Q: What does SevenNet-0 (machine-learned potential) give for Gd2TiN3 in Immm (+2% biaxial strain in the (100) plane, other dimensions held)?
A: The energy relative to the unstrained cell is 12.39 meV/atom and the mean in-plane stress, positive in tension is 7.047 GPa.

Q: What does PBEsol give for α-SrSi2 ((001) in-plane biaxial strain of +1.5%)?
A: The energy relative to the unstrained cell is 2.309 meV/atom and the mean in-plane stress, positive in tension is 1.170 GPa.

Task: estimate the LDA result for GaB5As6 in Pmm2 (uniaxial strain ∥ [001]: -2%).
Answer: energy relative to the unstrained cell 3.848 meV/atom and uniaxial stress, positive in tension -4.194 GPa

Q: What does PET-OMat-S (machine-learned potential) give for AlInZnO4 in Imma (uniaxial strain ∥ [010]: -3%)?
A: The energy relative to the unstrained cell is 6.354 meV/atom and the uniaxial stress, positive in tension is -5.951 GPa.

Q: What does PBE+D3(BJ) give for NbW3Se8 in Imm2 (-4.5% uniaxial strain along [001], other dimensions held)?
A: The energy relative to the unstrained cell is 27.12 meV/atom and the uniaxial stress, positive in tension is -9.918 GPa.

Task: estimate the GFN1-xTB (tight binding) result for ordered In0.5Ga0.5N in P3m1 ((10-10) in-plane biaxial strain of -1%).
Answer: energy relative to the unstrained cell 1.497 meV/atom and mean in-plane stress, positive in tension -1.603 GPa

Q: What does PET-OMAD-S (machine-learned potential) give for NbV2N3 in P-6 ((0001) in-plane biaxial strain of +1.5%)?
A: The energy relative to the unstrained cell is 8.177 meV/atom and the mean in-plane stress, positive in tension is 8.776 GPa.

Q: What does LDA give for a nanosheet of Si3H (under an in-plane biaxial strain of -1%)?
A: The energy relative to the unstrained cell is 2.452 meV/atom and the mean in-plane stress, positive in tension is -2.296 N/m.

Q: What does MACE-MPA-0+D3(BJ) (machine-learned potential) give for CuAu-ordered InAgSe2 ((110) in-plane biaxial strain of +3%)?
A: The energy relative to the unstrained cell is 2.768 meV/atom and the mean in-plane stress, positive in tension is 0.589 GPa.

Q: What does PBEsol give for Ag2S in Cmcm ((001) in-plane biaxial strain of -1%)?
A: The energy relative to the unstrained cell is 1.362 meV/atom and the mean in-plane stress, positive in tension is -1.126 GPa.

Q: What does PET-OMat-S (machine-learned potential) give for ordered In0.25Ga0.75N in P63mc (sheared by +3.38% between the [1-100] and [0001] axes)?
A: The energy relative to the unstrained cell is 3.657 meV/atom and the shear stress is 2.689 GPa.

Q: What does PET-OMat-S (machine-learned potential) give for ordered Si0.5Sn0.5 in R3m ((0001) in-plane biaxial strain of -1.5%)?
A: The energy relative to the unstrained cell is 4.073 meV/atom and the mean in-plane stress, positive in tension is -1.600 GPa.